First-principles data

formula	case	functional	average length of the bonds undergoing the stretching vibration [Å]
alpha-cristobalite SiO2 (101) surface carrying 4.9 × 10¹⁴ single silanols/cm²	band of the Si-O stretch of OH bonded to Si (mixed with the bend of OH bonded to Si; motion of the slab's own bonds; the higher in wavenumber of 2 such; one mode per cell) at the reacting site before the step O-SiMe3* + ZrCp(NMe2)3 → O-Zr(C5H5)(NMe2)2* + SiMe3(NMe2) (earlier: SiMe3(NMe2) binds at O-H and loses NMe2 as HNMe2), in-plane cell area of 1.6 nm²	DFT (PBEsol)	1.643